Simulation summary

When Nb7Mo in I4/mmm, #139 is calculated with GFN1-xTB (tight binding) (remark: without LO-TO splitting), the highest zone-center phonon frequency is 176 cm⁻¹. When CdAg in P4/nmm, #129 (keeping the AuAg lattice) is calculated with r2SCAN+D4, the density of states within about 0.2 eV of the Fermi level is 0.255 states/eV per atom and the mean Fermi velocity is 12.48 10⁵ m/s. When Cd2SnPbGe2P2As2 in P1, #1 is calculated with r2SCAN-L, the theoretical band gap is 0.00 eV. We ran PBEsol on titanium orthosilicate in Cmmm, #65 and found that its bulk modulus is 257 GPa. When Ga4Al3P3Sb4 in R3m (+6.75% shear strain between [0001] and [1-100]) is calculated with SevenNet-l3i5 (machine-learned potential) (remark: without LO-TO splitting), the highest zone-center phonon frequency is 388 cm⁻¹. We ran MS-B86bl on RhZnCu4 in F-43m, #216 and found that its theoretical band gap is 0.00 eV. We ran PET-MAD-S 1.6 (machine-learned potential) on Al4PAs3 in Pmm2 (-4.5% uniaxial strain along [001]) and found that its energy relative to the unstrained cell is 10.15 meV/atom and its uniaxial stress, positive in tension is -3.099 GPa. We ran PET-OMat-S (machine-learned potential) on copper indium diselenide in P3m1, #156 and found that its lowest optical phonon at the zone centre (negative if imaginary) is 37.04 cm⁻¹, its mean lattice thermal conductivity at 300 K is 3.209 W/(m K), its lattice thermal conductivity across the c axis at 300 K is 3.954 W/(m K), its lattice thermal conductivity along the c axis at 300 K is 1.719 W/(m K) and its mean lattice thermal conductivity at 300 K with a single isotope of each element is 3.227 W/(m K). Measurements on CuInSe2 (I-42d) find a thermal conductivity of 0.086 W/(cm K), or 8.6 W/(m K) (273 K) and a thermal conductivity of 3.7 W/(m K) (298 K). Measurements on CuInSe2 (chalcopyrite, I-42d) find a thermal conductivity of 0.086 W/(cm K). We ran MACE-MPA-0 (machine-learned potential) on Ta3VMo2 in P4/mmm, #123 and found that its bulk modulus is 236 GPa. We ran PET-OMat-S (machine-learned potential) on Ta3VSn4 in Amm2 and found that its bulk modulus is 92 GPa. We ran HSEsol on Nb4Mo in I4/m, #87 (+1% biaxial strain in (001), no Poisson relaxation) and found that its density of states within about 0.2 eV of the Fermi level is 0.926 states/eV per atom. We ran GW (G₀W₀@HSE06) on In2GaN3 in P-3m1, #164 (under uniaxial strain of -1.5% in the [0001] direction) and found that its theoretical smallest direct gap is 1.882 eV.